{"compound": "(110)-oriented barium nickel tetrafluoride surface", "space_group": "Cmc21, orthorhombic", "system": "top layer F, then Ni", "method": "r²SCAN+U", "out-of-plane displacement of outer fluorine atoms (positive away from the slab centre) [Å]": 0.29}
{"compound": "CeZn3", "space_group": "Pnma", "system": "(100) surface, ending in Zn over Zn and CeZn", "method": "r²SCAN", "out-of-plane displacement of outer zinc atoms (positive away from the slab centre) [Å]": -0.15}